{"compound": "Na2PdTe", "space_group": "#194", "method": "PBE", "E_f [eV atom⁻¹]": -0.56}
{"compound": "TlI-type SnS", "method": "PBE", "E_f [eV atom⁻¹]": -0.44, "observed": "SnS (Pnma): formation enthalpy -100 kJ/mol (298 K)"}
{"compound": "YPaSe4", "space_group": "#10", "method": "r²SCAN+rVV10", "E_f [eV atom⁻¹]": -1.77}
{"compound": "Ta2S", "space_group": "#129", "method": "r²SCAN+rVV10", "E_f [eV atom⁻¹]": -0.70}